Computed values

MACE-MPA-0 (machine-learned potential) run on As1 B1 Ga1 N1 in No. 156 finished: modulus of rigidity (Hill average) = 49.78 GPa, Young's modulus (Voigt–Reuss–Hill average) = 127.0 GPa, stiffness matrix element C11 = 164.1 GPa, stiffness matrix element C12 = 59.34 GPa, stiffness matrix element C13 = 50.47 GPa, stiffness matrix element C33 = 200.2 GPa